First-principles data

Y2IrZnC (space group P4/mmm, tetragonal); DFT-r2SCAN; E_f: -0.59 eV/atom
Co2NiSi (space group Fm-3m); DFT-r2SCAN; E_f: -0.25 eV/atom